Calculations on a lithium–yttrium defect pair (Li_i–Y_Hf) in baddeleyite-type hafnium dioxide (charge +1, spin 1/2, about C1 symmetry, nucleus: O with 3 Hf at 2.03 to 2.18 Å, 2.75 Å from the atom with the most spin) with r²SCAN on HSE06 geometries (remark: a lower, rearranged state exists; the sign means little, as η is near 1) yield a ¹⁷O NQCC of -1.54 MHz.
With r²SCAN on HSE06 geometries, we obtain for Pt on Zr's site in monoclinic ZrO2 in P21/c (charge -1, spin 1/2, about C1 symmetry, nucleus: O with 3 Zr at 2.08 to 2.19 Å and 1 Pt at 2.29 Å, 2.29 Å from the atom with the most spin) (remark: this charge is never the stable one) a ¹⁷O NQCC of -2.55 MHz and a spin density integrated over the atom's Voronoi cell of 0.114 electrons.